DFT results

free-standing α-Ga2O3(10-10) thin film (corundum, R-3c, 13 cation layers), Miller indices referred to a 5.0 × 5.0 × 13.4 Å cell, clean surface by r2SCAN+rVV10 (remark: not checked against measurements) → ⟨dM–O⟩ for surface μ_2-O 1.82 Å, mean Bader charge qB of μ_2-O at the surface -1.22 e, ⟨dM–O⟩ for surface μ_3-O 1.96 Å, mean Bader charge qB of μ_3-O at the surface -1.22 e, ⟨dM–O⟩ for surface μ_4-O 1.96 Å, mean Bader charge qB of μ_4-O at the surface -1.33 e